1. bare anatase TiO2(101), C atom (in C6H18HfN3; bonded to 3 H and N; one of 6 alike) of the adsorbed product of the step Hf(NMe2)4 → Hf(NMe2)3* + NMe2*, coverage 0.86 per nm²: HSE06 ΔSCF on r²SCAN+rVV10 geometries (remark: not checked against measurements; the product may have lower forms) shift of the carbon 1s binding energy from that of carbon bonded to 3 H and one N in tetrakis(dimethylamino)hafnium vapour -0.24 eV
2. the gas-phase dissociative electron attachment e⁻ + GeH(OMe) → Ge(OMe) + H⁻: CCSD(T)//ωB97X-D3(BJ) (remark: not checked against measurements) Eth (thermochemical, 0 K) 2.21 eV
3. gas-phase reaction Al(CH3CH(CH3)O)(CH3)2 + SiH3NHSiH3 → Al(N(SiH3)2)(CH3)2 + CH3CH(CH3)OH, second reactant: a molecular model of an imide bridge; surface modeled: silicon nitride: ωB97X-D3(BJ) ΔS‡ (298 K, 1 bar, singlet path, vs. separated reactants) -215.0 J/(mol K), change in zero-point energy on going from the free reactants to the singlet transition state -2.0 kJ mol⁻¹
4. aqueous conversion of [Ti(C6H11NO4)(OH)2] (distorted octahedral, singlet, ligand bound by 1 alcohol O, 1 alcohol OH, 1 amine N and 1 carboxyl O, protonated at coordinated alcohol O) to [Ti(C6H10NO4)(OH)] (trigonal bipyramidal, singlet, ligand bound by 2 alcohol O, 1 amine N and 1 carboxyl O), balanced by liquid water; ligand, in any protonation state: bicinate: LC-ωPBE-D3(BJ)/SMD//B3LYP-D4 with no outer waters (remark: not checked against measurements) standard Gibbs energy change (ΔG°, 25 °C) 3.0 kJ mol⁻¹